{"compound": "Sc₆P₂S₃O", "space_group": "No. 2", "method": "r²SCAN+SOC", "DOS within ~0.4 eV of EF [states/eV per atom]": 0.388}
{"compound": "Hf5Zn", "space_group": "Cmmm", "system": "(010) surface, 19.4 Å film", "method": "HISS", "DOS within ~0.2 eV of EF [states/eV per atom]": 0.802}
{"compound": "PdK₂F₄", "space_group": "No. 123", "system": "neutral K vacancy defect, 28 atoms per supercell", "method": "LDA", "remark": "doubtful", "cell spin magnetic moment [Bohr magnetons]": 0.349, "highest spin magnetic moment among all atomic sites [Bohr magnetons]": 0.078}
{"compound": "ZnZrHfMg", "space_group": "No. 99", "method": "HSE06", "DOS within ~0.4 eV of EF [states/eV per atom]": 0.549}
{"compound": "Pt₃SnS₈", "space_group": "No. 164", "method": "rVV10", "incompressibility [GPa]": 48}
{"compound": "Tl₃Cs₂Cl₅ (100) surface", "space_group": "No. 12", "system": "d_slab = 20.0 Å", "method": "r²SCAN", "conduction band minimum below the vacuum level [eV]": 2.15}
{"compound": "V5Ni", "space_group": "Cmmm", "system": "(010) surface, 6.0 Å film", "method": "r²SCAN", "DOS within ~0.2 eV of EF [states/eV per atom]": 1.902}
{"compound": "chalcopyrite ZnSiSb₂", "method": "PBEsol", "lowest optical phonon frequency at Γ (imaginary shown as negative) [cm-1]": 52.61}